loss of one H atom from adsorbed Si2H6 to the Mo(321) surface, leaving SiH3SiH2* and H*, at a silicon precoverage of 5.4 atoms per nm², 1.11 nm² cell
functional: harmonic transition-state theory on rev-vdW-DF2
remark: this method missed its lab check on clean surfaces' barriers; an adsorbate has partly split; it may split as it lands
log10 of the forward rate constant in s⁻¹ (200 °C): 11.9
log10 of the forward rate constant in s⁻¹ (300 °C): 12.1
log10 of the forward rate constant in s⁻¹ (400 °C): 12.3

gaseous CuCl(C2H4), name: chloro(ethylene)copper
functional: binary-encounter-Bethe (BEB) theory on G0W0 levels//ωB97X-D3(BJ)
remark: not checked against measurements
total electron-impact ionization cross section at 10 eV: 0.0601 Å²
total electron-impact ionization cross section at 12 eV: 0.639 Å²
total electron-impact ionization cross section at 15 eV: 1.80 Å²
total electron-impact ionization cross section at 20 eV: 3.90 Å²
total electron-impact ionization cross section at 30 eV: 7.29 Å²
total electron-impact ionization cross section at 50 eV: 10.5 Å²

reaction Mo(C6H6)* → Mo(cyclo[CCHCHCHCHCH])* + H* on Si-terminated Mo3Si(110) precovered with 17.7 Si per nm², 1.35 nm² cell
functional: r2SCAN+rVV10//rev-vdW-DF2
remark: this method puts whole depositions too far uphill; the surface itself rearranges; the layer rearranges into a lower form than its reference; the search may have missed a lower arrangement of the layer
reaction energy (each species adsorbed separately): -0.17 eV

a-InGaZnO4 (cooling rate 3 K/ps), O atom (bonded to 1 In and 3 Zn; 3.49 Å from the defect) at an O vacancy with one H 2.2 Å away (charge -1; as H on metal; the missing O was bonded to 2 Ga and 1 Zn; the metals nearest to the vacant site are Ga at 1.6 Å, Ga at 1.6 Å, Zn at 2.1 Å, Ga at 3.2 Å and Zn at 3.4 Å)
functional: r2SCAN
remark: such values missed their lab check; a learned potential made the glass; metals trap two of the electrons, and in HSE06 such forms are almost never as stable as charge +1; the sign means little, as η is near 1
quadrupole coupling C_Q of ¹⁷O: -0.99 MHz
field-gradient asymmetry η: 0.94

an isolated pair of neutral Fe and Xe atoms, lowest electronic state found, head-on collision, by centre-of-mass energy
functional: scalar-relativistic CCSD(T)
remark: not checked against measurements; a point of its curve is missing
distance of closest approach (at 3 eV): 2.087 Å

F on O's site in amorphous Ga2O3, at an O site originally bonded to Ga at 1.86 Å, Ga at 1.86 Å, Ga at 1.91 Å
functional: r2SCAN
remark: a learned potential made the glass; not checked against measurements; one site in one model
Fermi level, counted upwards from the conduction band minimum, at which the ion takes two electrons and parts into a neutral O vacancy and a distant ion (charge +1): 0.02 eV

ZnF2(110) slab, ligand transfer F* + BBr3 → Br* + BFBr2, which hands Br to a top Zn atom (originally bonded to 5 F), 1.65 nm² cell
functional: RPBE//r2SCAN+rVV10
remark: not checked against measurements; the product has a lower form
reaction energy (from the separated reactants to the separated products): -0.40 eV
desorption energy of the gaseous product: -0.26 eV

Nb3Al (space group Pm-3n), free-standing 1.76 nm thick (100) film, 13 atomic layers, both faces Al/Nb-terminated
functional: PBEsol on rescaled r2SCAN geometries
remark: functionals differ widely on its moments
density of states at the Fermi level: 1.23 states/(eV atom)